Computed values

HgMg$_{3}$Se$_{2}$Te$_{2}$ [P3m1, trigonal] | r²SCAN | conduction-band effective mass: 0.14 m_e
PdTaGeSi [Pmn2$_{1}$, orthorhombic] | HSE06 | Debye temperature Θ$_{D}$ from the average sound velocity: 287.0 K
ordered MgSe$_{0.5}$Te$_{0.5}$ [P3m1, trigonal], +2.25% shear strain between [0001] and [1-100] | r²SCAN | average nearest-neighbor distance ⟨d$_{NN}$⟩: 2.629 Å | shortest bond length from Mg to its first coordination sphere: 2.573 Å | longest Mg–X distance (X = first-shell neighbor): 2.803 Å
Cu$_{2}$Mg$_{2}$Sr$_{3}$As$_{4}$ [P$\bar{3}$m1, trigonal] | HSE06 | atomic volume: 24 Å³/atom
Ni$_{2}$PdCo [R3m, rhombohedral], -1.2% biaxial strain in the (0001) plane | HSE06 | atomic volume: 13 Å³/atom
Bi$_{4}$Se$_{4}$I$_{3}$Cl [Cm, monoclinic] | rVV10 | formation energy per atom: -0.6 eV/atom
ZrTi$_{4}$N$_{4}$ [I4/m, tetragonal], -4.5% biaxial strain in the (001) plane | PBEsol | lowest zone-centre optic mode frequency (negative when imaginary): 211.0 cm-1
SrHOI [P63mc] | r2SCAN+D4 | static k value: 7